## Pa2Se4Cl [Ima2]
r²SCAN+rVV10 results
states at the Fermi level per eV per atom of its element (Pa 6d): 0.063
states at the Fermi level per eV per atom of its element (Pa 5f): 0.75
states at the Fermi level per eV per atom of its element (Se 4p): 0.015
states at the Fermi level per eV per atom of its element (Cl 3p): 0.014

## Mg2Au6Sn [C2/m]
r2SCAN meta-GGA results
states at the Fermi level per eV per atom of its element (Au 5d): 0.062
states at the Fermi level per eV per atom of its element (Sn 5s): 0.083
states at the Fermi level per eV per atom of its element (Sn 5p): 0.45

## Mg2Au5Ge (magnesium gold germanide) [Cmmm]
r2SCAN meta-GGA results
states at the Fermi level per eV per atom of its element (Au 5d): 0.073
states at the Fermi level per eV per atom of its element (Ge 4s): 0.068
states at the Fermi level per eV per atom of its element (Ge 4p): 0.43

## Ti-Fe-Sn compound Ti6FeSn2 [P-62m]
r2SCAN meta-GGA results
states at the Fermi level per eV per atom of its element (Ti 3d): 0.71
states at the Fermi level per eV per atom of its element (Fe 3d): 0.54
states at the Fermi level per eV per atom of its element (Sn 5s): 0.006
states at the Fermi level per eV per atom of its element (Sn 5p): 0.10

## Li-Au-Sn compound LiAuSn [P63/mmc]
r2SCAN meta-GGA results
states at the Fermi level per eV per atom of its element (Au 5d): 0.074
states at the Fermi level per eV per atom of its element (Sn 5s): 0.042
states at the Fermi level per eV per atom of its element (Sn 5p): 0.50

## Rh2PdSn4 [R-3m]
r2SCAN meta-GGA results
states at the Fermi level per eV per atom of its element (Rh 4d): 0.43
states at the Fermi level per eV per atom of its element (Pd 4d): 0.20
states at the Fermi level per eV per atom of its element (Sn 5s): 0.058
states at the Fermi level per eV per atom of its element (Sn 5p): 0.31

## sylvanite AgAuTe4
r²SCAN+rVV10 results
states at the Fermi level per eV per atom of its element (Ag 4d): 0.013
states at the Fermi level per eV per atom of its element (Au 5d): 0.016
states at the Fermi level per eV per atom of its element (Te 5s): 0.002
states at the Fermi level per eV per atom of its element (Te 5p): 0.048

## Co-Pt-Sn compound CoPtSn4 [P4/mmm]
r2SCAN meta-GGA results
states at the Fermi level per eV per atom of its element (Co 3d): 0.42
states at the Fermi level per eV per atom of its element (Pt 5d): 0.087
states at the Fermi level per eV per atom of its element (Sn 5s): 0.048
states at the Fermi level per eV per atom of its element (Sn 5p): 0.19

## Fe6GaSi (iron gallium silicide) [P4/mmm]
r2SCAN meta-GGA results
states at the Fermi level per eV per atom of its element (Fe 3d): 0.62
states at the Fermi level per eV per atom of its element (Ga 4s): 0.037
states at the Fermi level per eV per atom of its element (Ga 4p): 0.22
states at the Fermi level per eV per atom of its element (Si 3p): 0.27

## Pt3Sn2Ge2 (platinum tin germanide) [C2/m]
r2SCAN meta-GGA results
states at the Fermi level per eV per atom of its element (Pt 5d): 0.21
states at the Fermi level per eV per atom of its element (Sn 5s): 0.056
states at the Fermi level per eV per atom of its element (Sn 5p): 0.33
states at the Fermi level per eV per atom of its element (Ge 4s): 0.047
states at the Fermi level per eV per atom of its element (Ge 4p): 0.36

## yttrium monosilicide (YSi) [Pnma]
r2SCAN meta-GGA results
states at the Fermi level per eV per atom of its element (Y 4d): 0.68
states at the Fermi level per eV per atom of its element (Si 3p): 0.15

## Y-Ir-Au compound Y8IrAu2 [C2/m]
r2SCAN meta-GGA results
states at the Fermi level per eV per atom of its element (Y 4d): 0.57
states at the Fermi level per eV per atom of its element (Ir 5d): 0.13
states at the Fermi level per eV per atom of its element (Au 5d): 0.053

## Sc-In-Sn compound Sc2InSn [P4/mmm]
r2SCAN meta-GGA results
states at the Fermi level per eV per atom of its element (Sc 3d): 0.78
states at the Fermi level per eV per atom of its element (In 5s): 0.081
states at the Fermi level per eV per atom of its element (In 5p): 0.28
states at the Fermi level per eV per atom of its element (Sn 5s): 0.056
states at the Fermi level per eV per atom of its element (Sn 5p): 0.23

## Fr2CuBrCl3 [I4mm]
r²SCAN+rVV10 results
states at the Fermi level per eV per atom of its element (Cu 3d): 0.44
states at the Fermi level per eV per atom of its element (Br 4p): 0.062
states at the Fermi level per eV per atom of its element (Cl 3p): 0.098

## La-Zn-Ga compound LaZn3Ga2 [C2/m]
r2SCAN meta-GGA results
states at the Fermi level per eV per atom of its element (La 5d): 0.49
states at the Fermi level per eV per atom of its element (La 4f): 0.068
states at the Fermi level per eV per atom of its element (Zn 3d): 0.007
states at the Fermi level per eV per atom of its element (Ga 4s): 0.012
states at the Fermi level per eV per atom of its element (Ga 4p): 0.22

## Zr-Ir-In compound ZrIrIn5 [P4/mmm]
r2SCAN meta-GGA results
states at the Fermi level per eV per atom of its element (Zr 4d): 0.96
states at the Fermi level per eV per atom of its element (Ir 5d): 0.36
states at the Fermi level per eV per atom of its element (In 5s): 0.075
states at the Fermi level per eV per atom of its element (In 5p): 0.21

## Mg-Zr-Ag-Sn compound MgZrAgSn [Pmmm]
r2SCAN meta-GGA results
states at the Fermi level per eV per atom of its element (Zr 4d): 1.06
states at the Fermi level per eV per atom of its element (Ag 4d): 0.042
states at the Fermi level per eV per atom of its element (Sn 5s): 0.003
states at the Fermi level per eV per atom of its element (Sn 5p): 0.13

## Sc5Pd9Si7 [P-6]
r2SCAN meta-GGA results
states at the Fermi level per eV per atom of its element (Sc 3d): 0.48
states at the Fermi level per eV per atom of its element (Pd 4d): 0.13
states at the Fermi level per eV per atom of its element (Si 3p): 0.28

## Sc3Pt2Si4 [C2/m]
r2SCAN meta-GGA results
states at the Fermi level per eV per atom of its element (Sc 3d): 0.64
states at the Fermi level per eV per atom of its element (Pt 5d): 0.20
states at the Fermi level per eV per atom of its element (Si 3p): 0.18

## La2Zn5Al3 [P-4m2]
r2SCAN meta-GGA results
states at the Fermi level per eV per atom of its element (La 5d): 0.93
states at the Fermi level per eV per atom of its element (La 4f): 0.086
states at the Fermi level per eV per atom of its element (Zn 3d): 0.010
states at the Fermi level per eV per atom of its element (Al 3p): 0.23

## Sc3V3Ru10B4 (scandium vanadium ruthenium boride) [Amm2]
r2SCAN meta-GGA results
states at the Fermi level per eV per atom of its element (Sc 3d): 0.38
states at the Fermi level per eV per atom of its element (V 3d): 0.65
states at the Fermi level per eV per atom of its element (Ru 4d): 0.71
states at the Fermi level per eV per atom of its element (B 2p): 0.21

## Ca-Rh-Sn compound Ca4RhSn8 [Pmm2]
r2SCAN meta-GGA results
states at the Fermi level per eV per atom of its element (Ca 3d): 0.39
states at the Fermi level per eV per atom of its element (Rh 4d): 0.52
states at the Fermi level per eV per atom of its element (Sn 5s): 0.061
states at the Fermi level per eV per atom of its element (Sn 5p): 0.45

## BaMnRuAs2 (barium manganese ruthenium arsenide) [I-4m2]
r2SCAN meta-GGA results
states at the Fermi level per eV per atom of its element (Ba 5d): 0.36
states at the Fermi level per eV per atom of its element (Mn 3d): 0.45
states at the Fermi level per eV per atom of its element (Ru 4d): 0.90
states at the Fermi level per eV per atom of its element (As 4s): 0.023
states at the Fermi level per eV per atom of its element (As 4p): 0.27

## Mg-Pd-Zn-Ga compound MgPdZnGa2 [P21/m]
r2SCAN meta-GGA results
states at the Fermi level per eV per atom of its element (Pd 4d): 0.15
states at the Fermi level per eV per atom of its element (Zn 3d): 0.009
states at the Fermi level per eV per atom of its element (Ga 4s): 0.056
states at the Fermi level per eV per atom of its element (Ga 4p): 0.30